Al<sub>3</sub>Zr (space group Pm-3m, cubic), randomly distributed substitutional Al on Zr sites, 23% of Zr sites, equivalent to 5.8 per 100 total lattice sites by DFT (PBEsol) → typical spacing from one zirconium atom to the closest other zirconium atom 4.01 Å, typical nearest-neighbor distance from Zr to Al 2.84 Å, typical spacing from one aluminum atom to the closest other aluminum atom 2.81 Å